Relaxed structures from a DFT study of one impact of a neutral 25 eV Ar atom on bare Cu(111); incident along the normal, on a line that passes 1.39 Å from Cu at the top and 1.43 Å from Cu at the top

They can include metastable forms, forms that only their symmetry keeps from distorting, and reference structures, such as a clean host or a free molecule. Many lattices were held, and may come from another functional. Learned potentials proposed many of the starting structures, and made any amorphous part.

A slab after an impact (155 Cu atoms), relaxed in r2SCAN with the first 31 atoms held:
155
Lattice="13.0813 5.035 0 -10.9011 8.8113 0 0 0 22.2" pbc="T T F"
Cu 0.727 1.259 2
Cu -1.453 2.518 2
Cu 2.907 2.518 2
Cu -3.634 3.776 2
Cu 0.727 3.776 2
Cu 5.087 3.776 2
Cu 9.448 3.776 2
Cu -5.814 5.035 2
Cu -1.454 5.035 2
Cu 2.907 5.035 2
Cu 7.267 5.035 2
Cu 11.628 5.035 2
Cu -3.634 6.294 2
Cu 0.727 6.294 2
Cu 5.087 6.294 2
Cu 9.448 6.294 2
Cu -5.814 7.552 2
Cu -1.454 7.552 2
Cu 2.907 7.552 2
Cu 7.267 7.553 2
Cu -7.994 8.811 2
Cu -3.634 8.811 2
Cu 0.727 8.811 2
Cu 5.087 8.811 2
Cu -5.814 10.07 2
Cu -1.453 10.07 2
Cu 2.907 10.07 2
Cu -3.634 11.329 2
Cu 0.727 11.329 2
Cu 5.087 11.329 2
Cu 2.907 12.587 2
Cu -0.731 1.26 4.092
Cu -2.909 2.516 4.088
Cu 1.45 2.515 4.089
Cu 5.821 2.519 4.082
Cu -0.723 3.781 4.089
Cu 3.632 3.775 4.083
Cu 7.991 3.782 4.083
Cu -2.904 5.027 4.085
Cu 1.459 5.034 4.084
Cu 5.807 5.031 4.083
Cu 10.178 5.036 4.089
Cu -5.081 6.297 4.081
Cu -0.732 6.295 4.082
Cu 3.634 6.3 4.082
Cu 7.995 6.294 4.083
Cu -7.263 7.545 4.082
Cu 1.452 7.544 4.082
Cu 5.82 7.549 4.083
Cu -2.905 7.551 4.079
Cu -9.447 8.812 4.084
Cu -5.093 8.812 4.081
Cu -0.722 8.815 4.081
Cu 3.634 8.81 4.081
Cu 7.989 8.815 4.083
Cu -7.268 10.072 4.082
Cu -2.906 10.063 4.081
Cu 1.456 10.066 4.081
Cu 5.812 10.064 4.082
Cu -0.734 11.329 4.083
Cu 3.633 11.33 4.082
Cu 1.453 12.582 4.084
Cu 2.179 1.253 6.163
Cu -0.003 2.516 6.183
Cu 4.355 2.514 6.159
Cu -2.182 3.773 6.172
Cu 2.178 3.777 6.166
Cu 6.541 3.772 6.16
Cu -4.361 5.028 6.159
Cu 0.002 5.027 6.166
Cu 4.365 5.033 6.16
Cu 8.716 5.034 6.164
Cu 13.081 5.033 6.167
Cu -6.543 6.293 6.158
Cu -2.175 6.294 6.158
Cu 2.179 6.292 6.159
Cu 6.538 6.297 6.16
Cu 10.903 6.294 6.182
Cu -8.721 7.544 6.158
Cu -4.356 7.543 6.156
Cu 0.004 7.549 6.157
Cu 4.357 7.545 6.159
Cu 8.725 7.547 6.165
Cu -6.535 8.812 6.157
Cu -2.185 8.81 6.156
Cu 2.182 8.814 6.157
Cu 6.542 8.808 6.16
Cu -4.359 10.07 6.157
Cu 0 10.061 6.158
Cu 4.367 10.063 6.159
Cu -2.175 11.331 6.159
Cu 2.179 11.325 6.159
Cu 0.001 12.588 6.165
Cu 2.903 2.513 8.239
Cu -3.628 3.772 8.246
Cu 5.087 3.775 8.235
Cu 9.45 3.776 8.24
Cu -5.806 5.025 8.235
Cu -1.446 5.029 8.243
Cu 2.902 5.028 8.239
Cu 7.273 5.033 8.239
Cu -3.635 6.291 8.231
Cu 0.732 6.294 8.24
Cu 5.088 6.288 8.237
Cu -5.812 7.547 8.231
Cu -1.45 7.542 8.23
Cu 2.915 7.547 8.234
Cu 7.263 7.545 8.24
Cu -7.996 8.808 8.233
Cu -3.626 8.812 8.23
Cu 0.727 8.808 8.232
Cu 5.087 8.811 8.237
Cu -5.811 10.062 8.232
Cu -1.45 10.068 8.232
Cu 2.906 10.059 8.235
Cu -3.637 11.326 8.234
Cu 0.73 11.33 8.235
Cu 5.092 11.324 8.233
Cu 2.911 12.579 8.235
Cu 0.721 1.254 8.256
Cu -1.452 2.514 8.289
Cu 0.724 3.775 8.271
Cu 11.624 5.036 8.259
Cu 9.446 6.299 8.257
Cu 5.822 2.515 10.31
Cu 3.637 3.768 10.312
Cu 7.993 3.778 10.315
Cu -2.904 5.027 10.315
Cu 5.81 5.029 10.315
Cu -5.081 6.293 10.309
Cu -0.732 6.294 10.317
Cu 3.636 6.296 10.314
Cu 7.994 6.292 10.337
Cu -7.261 7.543 10.309
Cu -2.905 7.549 10.306
Cu 1.452 7.543 10.312
Cu 5.82 7.546 10.317
Cu -9.447 8.808 10.314
Cu -5.09 8.808 10.307
Cu -0.723 8.812 10.308
Cu 3.634 8.807 10.314
Cu 7.99 8.812 10.319
Cu -7.265 10.064 10.31
Cu -2.905 10.061 10.308
Cu 1.455 10.064 10.313
Cu 5.813 10.062 10.313
Cu -0.734 11.326 10.313
Cu 3.634 11.328 10.311
Cu 1.453 12.581 10.318
Cu -0.729 1.26 10.378
Cu -2.911 2.515 10.378
Cu 1.453 2.512 10.352
Cu -0.722 3.788 10.375
Cu 1.467 5.033 10.353
Cu 10.176 5.034 10.353
